Relaxed structures from a DFT study of interstitial O at the threading edge (a-type) dislocation in GaN (P63mc)

They can include metastable forms and reference structures, such as a clean host or a free molecule. Learned potentials proposed many of the starting structures, and made any amorphous part.

The defect in the dipole's cell (Ga340N340O), relaxed in r2SCAN:
681
Lattice="27.1075 0 -0.0001 1.6682 27.6389 -0.0003 0 0 10.3674" pbc="T T T"
Ga 19.418 0.202 0.002
Ga 16.026 0.366 0.005
Ga 12.635 0.555 0.003
Ga 9.252 0.706 0.001
Ga 17.797 2.967 -0.001
Ga 14.438 3.126 -0.001
Ga 21.161 8.384 -0.001
Ga 18.038 8.457 0
Ga 14.959 8.605 -0.001
Ga 19.65 11.2 0.003
Ga 22.718 11.15 -0.001
Ga 16.624 11.359 0.001
Ga 21.197 13.93 0.004
Ga 18.199 14.112 0.005
Ga 15.215 14.321 0.003
Ga 12.233 14.533 0
Ga 19.767 16.84 0.014
Ga 16.801 17.083 0.013
Ga 13.795 17.269 0.006
Ga 10.741 17.388 0.001
Ga 18.486 19.826 0.03
Ga 15.445 20 0.013
Ga 12.345 20.123 0.005
Ga 9.21 20.177 -0.001
Ga 17.353 22.656 0.017
Ga 14.088 22.814 0.006
Ga 10.841 22.901 0.001
Ga 22.743 25.056 0.011
Ga 19.28 25.247 0.018
Ga 15.893 25.431 0.007
Ga 9.23 25.635 -0.001
Ga 12.546 25.583 0.002
Ga 20.575 22.51 0.112
Ga 21.378 19.444 0.158
N 21.161 8.387 1.948
N 24.298 8.399 1.945
N 18.036 8.466 1.949
N 27.413 8.509 1.943
N 14.951 8.622 1.947
N 3.345 8.726 1.936
N 11.942 8.837 1.934
N 6.177 9.135 1.893
N 9.129 9.215 1.883
N 19.655 11.212 1.943
N 22.717 11.16 1.939
N 25.775 11.235 1.934
N 1.671 11.448 1.933
N 16.63 11.378 1.946
N 13.639 11.583 1.94
N 4.602 11.767 1.921
N 7.643 11.931 1.916
N 10.704 11.852 1.921
N 21.201 13.942 1.935
N 24.236 13.947 1.923
N 18.208 14.13 1.946
N 27.221 14.169 1.926
N 15.226 14.344 1.946
N 3.075 14.455 1.927
N 6.11 14.631 1.928
N 12.245 14.554 1.937
N 9.193 14.661 1.931
N 22.731 16.624 1.906
N 19.768 16.858 1.948
N 25.681 16.866 1.909
N 1.531 17.167 1.924
N 4.567 17.347 1.932
N 13.799 17.287 1.947
N 7.651 17.422 1.937
N 10.743 17.4 1.942
N 24.105 19.523 1.854
N 27.006 19.87 1.912
N 2.95 20.051 1.93
N 6.067 20.153 1.939
N 9.208 20.178 1.945
N 24.791 22.414 1.926
N 28.152 22.658 1.934
N 4.334 22.815 1.945
N 19.421 0.176 1.971
N 22.77 0.156 1.966
N 16.022 0.345 1.969
N 26.171 0.295 1.96
N 2.481 0.486 1.96
N 12.634 0.527 1.968
N 5.885 0.666 1.967
N 9.249 0.687 1.97
N 17.798 2.946 1.964
N 21.114 2.882 1.961
N 24.43 2.909 1.96
N 0.693 3.039 1.96
N 14.434 3.102 1.964
N 4.112 3.236 1.965
N 11.031 3.297 1.968
N 7.575 3.455 1.98
N 19.508 5.64 1.957
N 22.76 5.617 1.955
N 16.242 5.74 1.96
N 26.032 5.673 1.956
N 2.249 5.822 1.96
N 12.927 5.912 1.962
N 5.663 6.092 1.972
N 9.514 6.187 1.971
N 16.803 17.104 1.954
N 21.381 19.568 2.015
N 18.463 19.843 1.964
N 15.43 20.011 1.955
N 12.339 20.128 1.95
N 20.55 22.486 1.982
N 17.323 22.644 1.971
N 14.074 22.806 1.961
N 7.594 22.896 1.951
N 10.836 22.892 1.956
N 22.744 25.013 1.983
N 19.264 25.24 1.978
N 26.216 25.181 1.958
N 2.533 25.39 1.953
N 15.885 25.409 1.968
N 5.902 25.553 1.957
N 9.227 25.617 1.961
N 12.542 25.565 1.965
Ga 19.445 2.03 2.592
Ga 22.772 2.011 2.589
Ga 26.14 2.136 2.589
Ga 16.08 2.181 2.594
Ga 2.44 2.323 2.592
Ga 12.693 2.368 2.596
Ga 5.874 2.521 2.597
Ga 9.278 2.546 2.598
Ga 21.128 4.726 2.591
Ga 17.852 4.789 2.592
Ga 24.406 4.752 2.589
Ga 0.619 4.874 2.59
Ga 14.541 4.937 2.592
Ga 4.008 5.069 2.596
Ga 11.155 5.136 2.595
Ga 7.555 5.315 2.635
Ga 19.575 7.481 2.593
Ga 22.734 7.456 2.592
Ga 25.892 7.511 2.591
Ga 1.91 7.645 2.592
Ga 16.438 7.579 2.594
Ga 13.35 7.733 2.594
Ga 4.944 7.858 2.594
Ga 10.357 7.939 2.591
Ga 21.172 10.221 2.593
Ga 24.268 10.232 2.59
Ga 18.094 10.303 2.596
Ga 27.341 10.344 2.588
Ga 15.065 10.465 2.594
Ga 3.244 10.565 2.586
Ga 12.075 10.674 2.588
Ga 6.163 10.934 2.587
Ga 9.158 10.995 2.585
Ga 19.657 13.038 2.595
Ga 22.721 12.981 2.589
Ga 25.786 13.058 2.583
Ga 16.653 13.218 2.595
Ga 1.677 13.285 2.581
Ga 13.669 13.425 2.591
Ga 4.638 13.581 2.585
Ga 7.659 13.728 2.587
Ga 10.693 13.659 2.59
Ga 21.192 15.75 2.59
Ga 24.264 15.752 2.577
Ga 18.218 15.965 2.598
Ga 27.244 15.999 2.575
Ga 15.245 16.187 2.597
Ga 3.099 16.282 2.581
Ga 6.127 16.448 2.586
Ga 12.242 16.379 2.594
Ga 9.193 16.477 2.59
Ga 22.709 18.4 2.564
Ga 19.852 18.699 2.617
Ga 25.652 18.682 2.554
Ga 16.895 18.95 2.604
Ga 1.481 19 2.575
Ga 13.853 19.12 2.597
Ga 4.536 19.175 2.582
Ga 7.644 19.249 2.587
Ga 10.762 19.228 2.592
Ga 23.452 21.149 2.631
Ga 18.939 21.653 2.579
Ga 26.592 21.662 2.564
Ga 15.657 21.838 2.59
Ga 2.741 21.871 2.573
Ga 5.987 21.981 2.582
Ga 9.215 22.01 2.588
Ga 12.433 21.96 2.591
Ga 20.922 24.22 2.596
Ga 24.528 24.251 2.58
Ga 17.529 24.47 2.588
Ga 27.987 24.48 2.577
Ga 4.257 24.646 2.582
Ga 14.177 24.639 2.592
Ga 7.579 24.732 2.587
Ga 10.873 24.729 2.59
Ga 22.753 26.896 2.591
Ga 26.168 27.028 2.586
Ga 19.347 27.064 2.592
Ga 2.482 27.224 2.586
Ga 15.956 27.244 2.594
Ga 5.884 27.394 2.589
Ga 12.579 27.409 2.593
Ga 9.239 27.463 2.591
Ga 7.676 8.435 2.716
N 21.129 4.74 4.549
N 24.406 4.77 4.547
N 0.615 4.898 4.548
N 19.578 7.48 4.541
N 22.733 7.458 4.539
N 25.887 7.511 4.536
N 1.897 7.638 4.531
N 16.449 7.572 4.539
N 13.376 7.718 4.532
N 4.918 7.836 4.523
N 10.4 7.91 4.518
N 7.687 8.144 4.512
N 21.171 10.211 4.535
N 24.272 10.223 4.531
N 18.09 10.288 4.537
N 27.35 10.329 4.528
N 15.062 10.444 4.536
N 3.258 10.545 4.525
N 12.071 10.653 4.527
N 6.183 10.887 4.506
N 9.149 10.956 4.501
N 19.647 13.019 4.533
N 22.724 12.967 4.526
N 25.802 13.041 4.52
N 16.642 13.196 4.538
N 1.7 13.262 4.521
N 13.657 13.403 4.534
N 4.659 13.555 4.518
N 10.683 13.636 4.522
N 7.664 13.706 4.516
N 21.187 15.725 4.523
N 24.28 15.73 4.505
N 18.205 15.939 4.54
N 27.264 15.976 4.511
N 15.237 16.165 4.541
N 3.116 16.261 4.52
N 6.136 16.432 4.524
N 12.234 16.361 4.534
N 9.192 16.463 4.528
N 22.745 18.361 4.479
N 25.666 18.657 4.477
N 1.484 18.983 4.516
N 13.854 19.106 4.545
N 4.538 19.165 4.527
N 7.645 19.243 4.534
N 10.761 19.22 4.539
N 23.418 21.221 4.523
N 26.588 21.675 4.526
N 2.739 21.878 4.535
N 5.986 21.988 4.54
N 9.215 22.015 4.545
N 27.987 24.509 4.543
N 4.257 24.669 4.545
N 7.58 24.749 4.549
N 2.485 27.26 4.55
N 22.775 2.035 4.554
N 19.444 2.051 4.557
N 16.083 2.207 4.557
N 26.143 2.168 4.551
N 2.442 2.358 4.555
N 12.694 2.397 4.56
N 5.877 2.546 4.566
N 9.277 2.567 4.568
N 17.855 4.804 4.55
N 14.549 4.955 4.551
N 4.006 5.098 4.558
N 11.162 5.159 4.559
N 7.565 5.327 4.591
N 19.824 18.65 4.554
N 16.899 18.928 4.552
N 18.907 21.634 4.562
N 15.66 21.836 4.557
N 12.436 21.962 4.551
N 20.954 24.285 4.57
N 24.543 24.282 4.55
N 17.53 24.495 4.564
N 10.873 24.744 4.553
N 14.178 24.657 4.558
N 22.758 26.921 4.565
N 19.352 27.096 4.561
N 26.173 27.064 4.552
N 15.956 27.274 4.56
N 5.887 27.422 4.554
N 12.578 27.432 4.56
N 9.24 27.485 4.558
Ga 24.102 19.516 5.126
Ga 24.798 22.427 5.136
Ga 19.421 0.203 5.187
Ga 22.773 0.185 5.18
Ga 26.176 0.332 5.179
Ga 16.022 0.372 5.19
Ga 2.485 0.522 5.18
Ga 12.634 0.556 5.187
Ga 5.888 0.689 5.182
Ga 9.251 0.707 5.184
Ga 21.114 2.901 5.181
Ga 24.432 2.934 5.179
Ga 17.797 2.967 5.183
Ga 0.695 3.071 5.179
Ga 14.437 3.127 5.183
Ga 4.114 3.271 5.18
Ga 11.032 3.329 5.181
Ga 7.577 3.465 5.182
Ga 19.509 5.649 5.18
Ga 22.759 5.627 5.179
Ga 16.247 5.748 5.178
Ga 26.029 5.686 5.177
Ga 2.243 5.836 5.173
Ga 12.936 5.921 5.172
Ga 5.667 6.114 5.17
Ga 9.509 6.222 5.166
Ga 21.161 8.383 5.183
Ga 24.297 8.395 5.181
Ga 18.038 8.456 5.184
Ga 27.411 8.499 5.18
Ga 14.958 8.605 5.183
Ga 3.342 8.706 5.18
Ga 11.956 8.814 5.179
Ga 6.216 9.079 5.163
Ga 9.11 9.16 5.156
Ga 22.719 11.148 5.183
Ga 19.649 11.197 5.187
Ga 25.785 11.22 5.179
Ga 1.685 11.427 5.176
Ga 16.623 11.358 5.186
Ga 13.633 11.56 5.182
Ga 4.628 11.737 5.173
Ga 10.69 11.824 5.175
Ga 7.649 11.906 5.172
Ga 21.196 13.923 5.187
Ga 24.248 13.93 5.178
Ga 18.196 14.106 5.191
Ga 27.24 14.147 5.171
Ga 15.214 14.321 5.187
Ga 3.098 14.431 5.173
Ga 12.232 14.533 5.184
Ga 6.123 14.613 5.176
Ga 9.19 14.645 5.179
Ga 22.737 16.601 5.178
Ga 19.761 16.815 5.206
Ga 25.695 16.848 5.161
Ga 1.546 17.144 5.169
Ga 16.798 17.083 5.195
Ga 4.577 17.333 5.176
Ga 13.793 17.268 5.191
Ga 7.655 17.413 5.18
Ga 10.74 17.388 5.185
Ga 18.478 19.822 5.221
Ga 26.995 19.853 5.156
Ga 2.946 20.044 5.171
Ga 15.441 19.998 5.198
Ga 12.343 20.123 5.189
Ga 6.067 20.151 5.178
Ga 9.209 20.177 5.183
Ga 17.324 22.662 5.202
Ga 28.152 22.674 5.164
Ga 4.334 22.831 5.174
Ga 14.082 22.815 5.19
Ga 7.595 22.908 5.18
Ga 10.84 22.902 5.185
Ga 22.753 25.047 5.192
Ga 26.22 25.22 5.175
Ga 19.26 25.272 5.203
Ga 2.535 25.424 5.176
Ga 15.888 25.435 5.19
Ga 5.905 25.577 5.179
Ga 9.23 25.636 5.183
Ga 12.544 25.584 5.186
Ga 21.391 19.347 5.297
Ga 20.432 22.586 5.307
N 24.135 19.487 7.043
N 22.771 0.156 7.149
N 26.171 0.293 7.144
N 2.48 0.486 7.144
N 17.798 2.945 7.148
N 21.114 2.881 7.145
N 24.431 2.909 7.143
N 0.693 3.039 7.144
N 14.436 3.1 7.148
N 4.112 3.236 7.149
N 19.508 5.641 7.141
N 22.76 5.617 7.139
N 16.242 5.74 7.143
N 26.032 5.673 7.139
N 2.248 5.821 7.144
N 12.928 5.912 7.146
N 21.161 8.388 7.132
N 24.297 8.4 7.129
N 18.037 8.467 7.133
N 27.413 8.509 7.126
N 14.952 8.623 7.131
N 3.346 8.725 7.12
N 11.943 8.837 7.117
N 6.177 9.135 7.077
N 9.13 9.215 7.067
N 19.656 11.215 7.127
N 22.717 11.161 7.122
N 25.775 11.236 7.118
N 1.672 11.447 7.116
N 16.633 11.383 7.13
N 13.64 11.585 7.124
N 4.603 11.766 7.105
N 7.643 11.931 7.1
N 10.705 11.852 7.105
N 21.202 13.947 7.118
N 24.236 13.95 7.108
N 18.217 14.145 7.131
N 27.223 14.166 7.109
N 15.229 14.347 7.129
N 3.076 14.454 7.111
N 6.111 14.63 7.112
N 12.247 14.555 7.121
N 9.194 14.661 7.115
N 22.729 16.63 7.094
N 19.794 16.896 7.138
N 25.687 16.858 7.092
N 16.813 17.109 7.136
N 1.533 17.166 7.109
N 4.568 17.347 7.116
N 13.805 17.287 7.131
N 7.653 17.422 7.121
N 10.746 17.4 7.126
N 21.46 19.667 7.133
N 18.487 19.85 7.15
N 27.015 19.869 7.093
N 15.444 20.011 7.14
N 2.955 20.052 7.113
N 12.345 20.128 7.134
N 6.07 20.153 7.123
N 9.211 20.178 7.129
N 24.776 22.403 7.106
N 20.607 22.468 7.146
N 28.146 22.655 7.123
N 4.333 22.815 7.13
N 14.081 22.804 7.146
N 7.594 22.896 7.135
N 10.839 22.891 7.14
N 26.214 25.176 7.143
N 2.532 25.389 7.137
N 5.902 25.553 7.141
N 9.228 25.616 7.145
N 12.543 25.564 7.148
N 19.422 0.173 7.154
N 16.025 0.34 7.153
N 12.635 0.526 7.152
N 5.885 0.666 7.151
N 9.249 0.686 7.154
N 11.031 3.296 7.152
N 7.575 3.454 7.164
N 5.663 6.092 7.156
N 9.514 6.187 7.155
N 17.34 22.644 7.155
N 22.751 25.014 7.163
N 19.274 25.228 7.163
N 15.888 25.408 7.152
Ga 23.337 21.128 7.601
Ga 25.675 18.673 7.735
Ga 26.57 21.657 7.733
Ga 19.445 2.028 7.776
Ga 22.773 2.012 7.773
Ga 26.14 2.135 7.772
Ga 16.082 2.178 7.779
Ga 2.44 2.323 7.776
Ga 12.694 2.367 7.78
Ga 5.874 2.521 7.781
Ga 9.279 2.546 7.781
Ga 21.127 4.726 7.775
Ga 17.852 4.789 7.775
Ga 24.406 4.752 7.773
Ga 0.619 4.874 7.774
Ga 14.541 4.936 7.775
Ga 4.008 5.068 7.78
Ga 11.155 5.136 7.779
Ga 7.555 5.315 7.818
Ga 19.575 7.482 7.777
Ga 22.734 7.457 7.775
Ga 25.892 7.511 7.774
Ga 1.91 7.644 7.776
Ga 16.439 7.579 7.778
Ga 13.351 7.733 7.777
Ga 4.945 7.858 7.778
Ga 10.358 7.939 7.774
Ga 21.173 10.222 7.777
Ga 24.268 10.232 7.774
Ga 18.095 10.305 7.78
Ga 27.341 10.344 7.772
Ga 15.067 10.468 7.778
Ga 3.244 10.564 7.769
Ga 12.076 10.674 7.772
Ga 6.163 10.934 7.77
Ga 9.159 10.995 7.768
Ga 19.659 13.041 7.78
Ga 22.721 12.982 7.773
Ga 25.786 13.059 7.768
Ga 16.66 13.226 7.779
Ga 1.679 13.283 7.765
Ga 13.672 13.427 7.775
Ga 4.639 13.581 7.769
Ga 7.66 13.728 7.771
Ga 10.695 13.659 7.774
Ga 21.195 15.752 7.781
Ga 24.267 15.753 7.762
Ga 18.234 15.985 7.785
Ga 27.249 15.993 7.757
Ga 15.252 16.19 7.781
Ga 3.101 16.282 7.764
Ga 6.129 16.448 7.77
Ga 12.246 16.38 7.778
Ga 9.195 16.478 7.774
Ga 22.738 18.401 7.755
Ga 19.902 18.752 7.801
Ga 1.487 19.001 7.757
Ga 16.912 18.951 7.791
Ga 13.861 19.121 7.781
Ga 4.539 19.175 7.766
Ga 7.647 19.249 7.771
Ga 10.765 19.229 7.776
Ga 18.949 21.654 7.786
Ga 15.665 21.838 7.781
Ga 2.737 21.87 7.755
Ga 5.987 21.981 7.765
Ga 9.216 22.01 7.771
Ga 12.437 21.959 7.776
Ga 20.949 24.231 7.785
Ga 24.529 24.237 7.758
Ga 17.53 24.472 7.78
Ga 27.984 24.478 7.759
Ga 4.256 24.645 7.765
Ga 14.178 24.638 7.777
Ga 7.579 24.731 7.771
Ga 10.874 24.728 7.775
Ga 22.758 26.898 7.774
Ga 26.167 27.025 7.767
Ga 19.351 27.058 7.782
Ga 2.481 27.223 7.77
Ga 15.957 27.243 7.78
Ga 5.884 27.394 7.772
Ga 12.58 27.408 7.777
Ga 9.239 27.463 7.775
Ga 7.676 8.435 7.899
N 23.442 21.238 9.56
N 22.776 2.037 9.738
N 19.444 2.052 9.741
N 16.084 2.203 9.741
N 26.144 2.169 9.734
N 2.442 2.358 9.738
N 12.694 2.396 9.744
N 5.877 2.545 9.749
N 21.128 4.74 9.732
N 17.855 4.804 9.734
N 24.406 4.771 9.731
N 0.615 4.899 9.732
N 14.55 4.954 9.735
N 4.005 5.098 9.742
N 11.162 5.159 9.743
N 19.578 7.481 9.724
N 22.733 7.458 9.723
N 25.887 7.512 9.719
N 1.896 7.639 9.714
N 16.449 7.573 9.722
N 13.376 7.718 9.716
N 4.918 7.836 9.707
N 10.4 7.91 9.702
N 7.688 8.144 9.696
N 21.171 10.213 9.719
N 24.271 10.225 9.715
N 18.091 10.29 9.721
N 27.349 10.331 9.712
N 15.062 10.445 9.719
N 3.258 10.545 9.709
N 12.072 10.654 9.711
N 6.183 10.887 9.69
N 9.149 10.956 9.684
N 19.65 13.023 9.717
N 22.723 12.97 9.71
N 25.799 13.045 9.704
N 16.644 13.198 9.721
N 1.7 13.262 9.705
N 13.658 13.403 9.718
N 4.659 13.555 9.701
N 10.683 13.637 9.705
N 7.664 13.706 9.699
N 21.189 15.734 9.708
N 24.272 15.741 9.689
N 18.212 15.946 9.722
N 27.265 15.975 9.695
N 15.239 16.166 9.725
N 3.116 16.261 9.704
N 6.136 16.432 9.707
N 12.235 16.361 9.718
N 9.192 16.463 9.712
N 22.72 18.399 9.67
N 19.847 18.669 9.723
N 25.675 18.655 9.663
N 16.903 18.927 9.735
N 1.484 18.984 9.7
N 13.856 19.107 9.728
N 4.538 19.165 9.711
N 7.645 19.243 9.717
N 10.762 19.22 9.723
N 26.558 21.668 9.706
N 15.669 21.838 9.743
N 2.731 21.877 9.718
N 5.983 21.988 9.724
N 9.215 22.015 9.729
N 12.438 21.963 9.734
N 24.541 24.288 9.735
N 17.535 24.495 9.749
N 27.984 24.507 9.726
N 4.255 24.669 9.729
N 7.579 24.749 9.733
N 10.874 24.744 9.737
N 14.18 24.657 9.742
N 22.76 26.927 9.748
N 19.355 27.086 9.747
N 26.173 27.068 9.734
N 2.484 27.259 9.733
N 15.957 27.272 9.744
N 5.887 27.422 9.738
N 12.578 27.432 9.744
N 9.24 27.485 9.741
N 9.277 2.567 9.751
N 7.565 5.326 9.775
N 18.929 21.641 9.751
N 20.967 24.28 9.752
O 22.107 21.251 10.197
Ga 9.509 6.222 10.35
Ga 6.217 9.079 10.346
Ga 9.11 9.16 10.339
Ga 25.696 16.839 10.348
Ga 24.116 19.482 10.313
Ga 26.999 19.851 10.347
Ga 24.834 22.465 10.342
Ga 28.146 22.674 10.344
Ga 22.773 0.188 10.365
Ga 26.177 0.334 10.363
Ga 2.484 0.522 10.364
Ga 5.888 0.689 10.366
Ga 21.113 2.902 10.365
Ga 24.433 2.935 10.363
Ga 0.695 3.072 10.363
Ga 4.114 3.271 10.364
Ga 11.033 3.329 10.365
Ga 7.577 3.465 10.366
Ga 19.509 5.649 10.364
Ga 22.759 5.627 10.363
Ga 16.247 5.748 10.362
Ga 26.029 5.687 10.36
Ga 2.243 5.836 10.357
Ga 12.936 5.92 10.355
Ga 5.667 6.114 10.353
Ga 24.297 8.396 10.364
Ga 27.411 8.5 10.363
Ga 3.342 8.706 10.363
Ga 11.956 8.814 10.362
Ga 25.783 11.223 10.363
Ga 1.685 11.427 10.36
Ga 13.634 11.56 10.365
Ga 4.628 11.738 10.356
Ga 10.69 11.824 10.359
Ga 7.649 11.906 10.356
Ga 24.244 13.937 10.361
Ga 27.241 14.146 10.356
Ga 3.098 14.431 10.357
Ga 6.123 14.614 10.36
Ga 9.191 14.645 10.363
Ga 22.73 16.63 10.36
Ga 1.546 17.144 10.352
Ga 4.577 17.333 10.36
Ga 7.655 17.413 10.364
Ga 2.947 20.043 10.357
Ga 6.067 20.151 10.362
Ga 4.331 22.83 10.357
Ga 7.594 22.908 10.363
Ga 26.224 25.23 10.36
Ga 2.534 25.424 10.36
Ga 5.905 25.577 10.363
